Relaxed structures from a DFT study of C on O's site next to Sc on Hf's site in HfO2 (P21/c); on the O site with 3 Hf at a mean 2.08 Å

They can include metastable forms, forms that only their symmetry keeps from distorting, and reference structures, such as a clean host or a free molecule. Many lattices were held, and may come from another functional. Learned potentials proposed many of the starting structures, and made any amorphous part.

A supercell with the defect (1 C, 47 Hf, 95 O and 1 Sc atoms, net moment 1 μB), relaxed in HSE06:
144
Lattice="-4.2489 10.3633 -5.2169 4.2489 10.3633 5.2169 11.0918 -5.1816 -5.2374" pbc="T T T"
Hf 7.734 5.516 -8.861
O 6.065 6.495 -7.909
O 6.662 3.884 -7.74
O 6.589 9.064 -7.717
O 8.527 11.171 -7.135
O 8.455 0.857 -7.025
O 3.338 6.036 -7.026
O 8.429 5.963 -6.923
Hf 5.077 4.975 -6.744
Hf 5.053 10.138 -6.75
Hf 7.3 2.399 -6.321
Hf 2.178 7.553 -6.307
Hf 7.313 7.571 -6.348
O 9.056 3.427 -6.08
O 9.024 -1.737 -6.05
O 3.903 3.45 -6.024
O -1.19 8.624 -6.031
O 3.894 8.645 -6.024
O 9.029 8.659 -6.024
O 10.924 -3.912 -5.357
O 0.663 11.591 -5.353
O 5.756 11.619 -5.358
O 5.741 1.258 -5.346
O 10.837 1.286 -5.35
O 0.611 6.443 -5.331
O 5.739 6.446 -5.334
O 10.846 6.446 -5.347
O 10.863 11.605 -5.336
O 6.22 3.931 -5.128
O 1.104 9.102 -5.107
O 6.213 9.105 -5.117
O 8.084 12.048 -4.474
O 8.038 1.746 -4.43
O 2.934 6.901 -4.43
O 8.03 6.94 -4.42
O 2.946 12.079 -4.432
Hf 9.756 2.828 -4.169
Sc -0.303 13.103 -4.206
Hf 4.658 13.169 -4.153
Hf 9.81 -2.389 -4.149
Hf 4.651 2.806 -4.147
Hf -0.47 8.014 -4.129
Hf 4.659 7.982 -4.145
Hf 9.757 7.982 -4.138
Hf 9.777 13.205 -4.146
C -2.545 12.782 -3.872
Hf 6.879 0.217 -3.714
Hf 11.888 0.225 -3.737
Hf 1.761 5.404 -3.709
Hf 6.875 5.414 -3.714
Hf 11.996 5.393 -3.705
Hf 1.773 10.574 -3.694
Hf 6.879 10.578 -3.709
Hf 11.985 10.586 -3.688
Hf 6.872 15.762 -3.703
O -1.594 9.625 -3.472
O -2.064 14.035 -3.498
O 8.589 -0.872 -3.445
O 3.479 4.315 -3.431
O 8.606 4.342 -3.45
O 3.48 9.479 -3.406
O 8.598 9.499 -3.416
O 8.57 14.65 -3.413
O 3.465 14.669 -3.419
O 10.426 1.344 -2.753
O 5.298 1.333 -2.736
O 0.184 6.514 -2.725
O 5.313 6.518 -2.728
O 10.433 6.515 -2.733
O 0.243 11.676 -2.699
O 5.313 11.693 -2.743
O 10.42 11.725 -2.735
O 5.293 16.88 -2.731
O 5.782 -1.335 -2.508
O 0.668 3.848 -2.52
O 5.793 3.846 -2.53
O 10.904 3.839 -2.515
O 0.672 9.008 -2.501
O 5.792 9.026 -2.5
O 10.899 9.034 -2.505
O 5.774 14.207 -2.512
O 0.563 14.258 -2.516
O 7.612 0.875 -1.836
O 12.745 6.044 -1.825
O 2.505 6.055 -1.836
O 7.623 6.053 -1.816
O 2.525 11.239 -1.809
O 7.618 11.241 -1.825
O 2.474 16.407 -1.798
O 2.477 0.865 -1.73
Hf 4.227 -0.213 -1.528
Hf -0.917 4.975 -1.544
Hf 4.23 4.955 -1.539
Hf 9.344 4.965 -1.542
Hf 4.222 10.139 -1.529
Hf -0.876 10.162 -1.529
Hf 9.333 10.151 -1.535
Hf 4.209 15.331 -1.538
Hf -0.847 15.345 -1.432
Hf 1.348 2.45 -1.116
Hf 6.448 2.386 -1.105
Hf 11.581 2.356 -1.111
Hf 1.328 7.538 -1.095
Hf 6.444 7.552 -1.089
Hf 11.567 7.552 -1.088
Hf 1.313 12.729 -1.103
Hf 6.438 12.739 -1.094
Hf 1.337 17.94 -1.072
O 13.287 3.446 -0.832
O 3.065 3.462 -0.832
O 8.181 3.453 -0.829
O 3.032 8.637 -0.789
O 8.153 8.651 -0.804
O 3.024 13.826 -0.821
O 4.871 6.442 -0.117
O 9.988 6.431 -0.119
O 4.875 11.619 -0.126
O 0.178 4.004 0.047
O 10.49 3.913 0.092
O 5.422 3.953 0.065
O 0.253 9.113 0.112
O 5.345 9.109 0.119
O 10.463 9.103 0.101
O 0.247 14.291 0.129
O 5.339 14.291 0.093
O 0.233 19.495 0.116
O 2.111 6.776 0.772
O 7.174 6.908 0.805
O 12.32 6.884 0.784
O 2.066 12.075 0.782
O 7.169 12.086 0.812
O 2.045 17.31 0.837
Hf 3.783 7.971 1.078
Hf 8.894 7.994 1.077
Hf 3.779 13.164 1.059
Hf 5.997 5.394 1.513
Hf 6.001 10.58 1.53
O 2.607 9.462 1.815
O 7.719 9.506 1.81
O 2.609 14.681 1.792
O 4.404 6.496 2.496
O 4.437 11.696 2.477
O 4.927 9.017 2.719
Hf 3.38 10.148 3.695
